Simulation summary

DFT-PBE predicts that a (100) film of VO2 (about 11 Å thick, with Se for the outermost O) has a density of states N(E) averaged over approximately E_F ± 0.2 eV of 0.456 states/eV per atom, a degree of spin polarisation around E_F of 83.27 % and a maximum site-projected spin moment of 1.327 μ_B. DFT-PBEsol gives the (110) surface of SnSeS (space group Imma) (8.0 Å film) an ionization potential of 5.82 eV. rSCAN gives ordered Al₀.₇₅Ga₀.₂₅As₀.₇₅Sb₀.₂₅ (space group Pm) (remark: doubtful) an average electron effective mass of 0.18 mₑ. DFT-PBEsol gives the (010) surface of wolframite-type ScTaO4 (space group P2/c) (11.4 Å film) a calculated lowest direct band-gap energy E_dir of 3.998 eV. rev-vdW-DF2 gives ordered Si₂.₅Ge₁.₅C (space group R3m) a density of states N(E) averaged over approximately E_F ± 0.4 eV of 0.146 states/eV per atom. DFT-PBEsol gives Nb2ZrTiO8 (space group Pm) an average distance from Nb to its 7 nearest neighbors of 2.088 Å. r²SCAN+rVV10 gives a (100) slab of B₂MgO₆Sr₂ (space group C2/m) (film thickness 4.0 Å) (remark: doubtful: it includes the strain energy of another functional's geometry) a specific surface energy of 1.30 J/m^2. RPBE gives a (10-10)-cut slab of N₃NbTa₂ (thickness t ≈ 14 Å (ordered-cell indices), C substitution at the outermost N sites) a workfunction of 4.28 eV. DFT (LDA) gives a two-dimensional structure of MoSeTe (space group R3m) (number of layers: 2) an energy of cleavage of 0.29 J/m^2. DFT-PBE gives Cr2TaNbO8 (space group Imm2) (remark: doubtful: it includes the strain energy of another functional's geometry) a ΔH_f of -2.48 eV/atom. DFT-PBEsol predicts that a neutral In antisite on the Al site in AlInO₃ (space group P6₃/mmc) (30-atom simulation cell) has an average displacement of first-nearest-neighbor atoms away from the defect site of 0.191 Å and a maximum displacement of a host atom from its unrelaxed position of 0.211 Å. DFT-PBEsol gives a (100) slab of ordered In₀.₆Al₀.₄As (space group Imm2) (film thickness 8.4 Å) a specific surface energy of 0.63 J/m^2.